First-principles data

Q: What does r2SCAN molecular dynamics give for the recoil ejection of MoO2 from the surface of MoS₂ monolayer with S partially exchanged for O (2.9 × 10¹⁴ cm⁻²) (kick along the outward normal to the group MoO2 as a whole with ligands that it shared with its neighbours, which has 4 Mo-S and 4 O-Mo bonds to the surface and whose Mo lies 1.66 Å below the highest atom, 1.40 nm² cell at 0 K) (remark: not checked against measurements)?
A: The estimated final outward KE of escaped MoO₂ following a recoil of 19.18 eV is 0.21 eV and the estimated final outward KE of escaped MoO₂ following a recoil of 24.18 eV is 6.08 eV.